Computed values

crystal & space group & system & method & remark & result \\
\hline
Ba2Al3GaO8 & P3 & - & GGA-PBEsol & - & computed E_gap 3.7 eV \\
rhombohedral Al4PAsSb2 & R3m, #160 & point defect Al_Sb^0 (site 2 of 2), 32 atoms per supercell & TPSS & doubtful & net μ_spin per cell 0.222 Bohr magnetons; largest local magnetic moment (spin contribution) 0.023 Bohr magnetons \\
L10 NiPt & P4/mmm & Cd substituting for Pt, 12.5% Cd & PBEsol+DMFT & - & largest screened d-shell local moment in the paramagnetic phase 0.325 Bohr magnetons; highest instantaneous on-site magnetic moment of the d electrons 1.049 Bohr magnetons \\
orthorhombic AlPd2 & Pnma, #62 & point defect Mo_Pd (site 2 of 2), doped with 12.5% molybdenum & HSE & - & density of electronic states g(E) within roughly 0.4 eV on either side of the Fermi level 0.393 states/eV per atom \\
Ba2Au2Al6Si3 & I4mm & Fe substituting for Al (next to 1 Al and 4 Au), 1 in 12 & GGA-PBEsol & - & substitution energy 1.9 eV \\
InAl4BAs6 & P3m1 & Ti substituting for In, 1 in 4 & HSE & - & computed energy gap between occupied and unoccupied states 0.000 eV \\
Ca4Au6In2Al7Ga & I-42m & - & GGA-PBEsol & - & formation enthalpy -0.6 eV per atom \\
tetragonal SnAlGa5 & P4/mmm, #123 & point defect Pb_Sn, 1-in-4 replacement & GGA-PBEsol & - & density of electronic states g(E) within roughly 0.4 eV on either side of the Fermi level 0.392 states/eV per atom \\
trigonal SrSbAsO6 & P312, #149 & point defect O_i^0, 27 atoms per supercell & HSE & - & computed maximum bandgap in the neighbourhood of the Fermi energy 4.334 eV; computed energy gap between occupied and unoccupied states 4.334 eV \\
monoclinic Ag2F5 & C2/c, #15 & - & GGA-PBEsol & - & smallest interatomic separation 2.045 Å \\
orthorhombic HfSe5 & Cmcm, #63 & - & r2SCAN+D3(BJ) & - & calculated density 6.114 g cm⁻³; average nearest-neighbor distance 2.538 Å; unit-cell parameter a 3.681 Å; b-axis lattice constant 13.73 Å; cell parameter along the c axis 12.33 Å; Hf–neighbour distance averaged over the 8 closest atoms 2.721 Å \\
tetragonal Ta2Si & I4/mcm, #140 & - & N12 & - & density of electronic states g(E) within roughly 0.4 eV on either side of the Fermi level 0.603 states/eV per atom \\
Y2Cu2O5 & C2/m & (100) surface, 5.7 Å film & HSE & doubtful: it includes the strain energy of another functional's geometry & γ_surf 0.8 J/m^2 \\
tetragonal Nb7BaO9 & P4/mmm, #123 & point defect C_O (site 1 of 4), 1-in-18 replacement & r²SCAN & - & substitution energy 5.9 eV \\
monoclinic Sr6S5Se(010) & C2/m, #12 & d_slab = 12.7 Å & v2-sregTM & - & electron affinity (EA) 1.9 eV \\
Si5C2Sn3 & Cm & neutral Si vacancy (next to 3 C), 30-atom cell, from the pure elements & rev-vdW-DF2 & doubtful: it includes the strain energy of another functional's geometry & E_form 3.9 eV \\
PdNiIn2 & Fm-3m & neutral Pd-on-Ni antisite, 32-atom cell, from the pure elements & GGA-PBEsol & - & E_form -0.9 eV \\
hexagonal InNbTaC(11-20) & P-6m2, #187 & d_slab = 7.9 Å & r2SCAN+SOC & doubtful: it includes the strain energy of another functional's geometry & γ_surf 2.4 J/m^2 \\
monoclinic AuSrSbTe3(010) & P2_1/m, #11 & d_slab = 8.8 Å & HSE & - & γ_surf 0.2 J/m^2 \\
Cu2ZrS3 & P21/m & sheet, 1 layer & LDA & - & ionisation energy 5.6 eV \\
tetragonal Ti5Se4 & I4/m, #87 & point defect Pt_Ti (12-fold site), 1-in-15 replacement & r²SCAN & - & unit-cell parameter a 9.751 Å; cell parameter along the c axis 3.432 Å; ⟨d⟩ from the doped site to its 12 NNs 2.824 Å; relative change in volume per atom -0.382 % \\
monoclinic SrSbO2Cl(110) & P2_1/m, #11 & d_slab = 10.5 Å & r²SCAN & - & γ_surf 0.4 J/m^2 \\
SrCo2Ga3 & Cmcm & neutral Co interstitial, 24-atom cell, from the pure elements & GGA-PBEsol & - & E_form 2.4 eV \\
tetragonal Cu4FeSe4 & I-42m, #121 & - & rMS-RPBEl & - & density of electronic states g(E) within roughly 0.4 eV on either side of the Fermi level 0.365 states/eV per atom; spin polarization P close to the Fermi level 49.76 %; largest local magnetic moment (spin contribution) 3.235 Bohr magnetons \\
triclinic SnHgAg2S2Se2 & P1, #1 & - & r²SCAN & - & mean atomic volume 26 Å^3/atom \\
Co3Ga4 & R-3m & (0001) surface, 12.8 Å film & r2SCAN+rVV10 & - & γ_surf 1.8 J/m^2 \\
tetragonal Sn2YMg & I4/mmm, #139 & - & r²SCAN & - & density of electronic states g(E) within roughly 0.2 eV on either side of the Fermi level 0.422 states/eV per atom; average Fermi velocity 6.852 10⁵ m/s \\
tetragonal Ta4VHfSi4 & P4/m, #83 & - & GGA-PBEsol & - & computed E_gap 0.0 eV \\
trigonal Sn2In6Mg(11-20) & P-3m1, #164 & d_slab = 10.3 Å & mTASK & doubtful & density of electronic states g(E) within roughly 0.2 eV on either side of the Fermi level 0.300 states/eV per atom \\
tetragonal RhLaMgSi2(100) & I-4m2, #119 & d_slab = 10.3 Å & GGA-PBEsol & - & γ_surf 1.5 J/m^2 \\
monoclinic Mo4TaS10 & Cm, #8 & point defect V_S^0 (site 7 of 10), 30 atoms per supercell & r2SCAN+D3(BJ) & - & average nearest-neighbor outward relaxation at the defect site -0.015 Å; maximum atomic displacement in the host lattice 0.108 Å \\
monoclinic MnMgF4(010) & C2/c, #15 & d_slab = 10.8 Å & r²SCAN & - & largest local magnetic moment (spin contribution) 4.418 Bohr magnetons \\